Task: estimate the r2SCAN result for Tl2PbMnO6 in R3.
Answer: mean Bader charge (Tl) 1.56 e, mean Bader charge (Pb) 1.44 e, mean Bader charge (Mn) 1.98 e and mean Bader charge (O) -1.09 e

Q: What does r2SCAN give for Hf2RhZn intermetallic in P4/mmm?
A: The mean Bader charge (Hf) is 1.40 e, the mean Bader charge (Rh) is -1.74 e and the mean Bader charge (Zn) is -1.06 e.